Calculated properties

compound & symmetry & case & method & remark & S vibrational energy ħω (lowest of three modes, frozen host lattice) [meV] & S vibrational energy ħω (middle of three modes, frozen host lattice) [meV] & ħω_max of the three S modes (fixed host) [meV] \\
\hline
ruthenium(IV) oxide (RuO2) & P42/mnm & sulfur trapped by the ruthenium vacancy, sulfur with 3 O in its first coordination shell & DFT-r2SCAN & run without spin, though r2SCAN would give the crystal moments & 57 & 61 & 66 \\